| crystal | symmetry | case | functional | average O–Ga bond length (3 bonds of the defect O, 64-site supercell, single k-point) [Å] | net spin magnetic moment [Bohr magnetons] |
|---|---|---|---|---|---|
| zinc-blende GaP | F-43m | O on P's site next to a vacancy of Ga, charge 0, C3v symmetry | DFT (r2SCAN) | 1.994 | 2 |